DFT results

[r2SCAN+rVV10] Y4Ta19Bi4Sb6O4 (P1): E_f = -0.8 eV atom⁻¹